Computed values

formula; symmetry; system; theory; result
Sc3Pd2; P4/mbm; (100) surface, 7.3 Å thin film; BLYP; WF 2.58 eV
β1-Cu3Al; Fm-3m; Hf on the Al site, sublattice concentration 1/8; PET-OMat-S (machine-learned potential); substitution energy 0.93 eV
In2GaSb3; Imm2; -; PET-OMat-S (machine-learned potential); K_0 38 GPa
CaNi4Sn2; I4/mcm; (101) surface, 8.1 Å thin film; PBEsol; WF 4.03 eV
Fe5Sn; C2/m; (010) surface, 8.2 Å thin film; HSE06; "density of states within about 0.2 eV of the Fermi energy 0.338 states/eV per atom; spin polarization near the Fermi level -29.29 %; maximum site-projected spin moment 3.178 μB"
AuAsO3; C2/m; neutral Au-on-As antisite, supercell size: 30 atoms; HISS; "calculated widest band gap in the vicinity of the Fermi level 0.595 eV; calculated E_LUMO − E_HOMO 0.595 eV"
Fe3Ga2; R-3m; (10-11) surface, 12.5 Å film; MACE-MPA-0 (machine-learned potential); specific surface energy 1.42 J/m²
avogadrite (KBF4); Pnma; (100) surface, 8.6 Å thin film; PBEsol; specific surface energy 0.19 J/m²